## Ca2Pt2In3Sn in Cm, #8
DFT-LDA results
remark: doubtful: it includes the strain energy of another functional's geometry
E_f: -0.8 eV atom⁻¹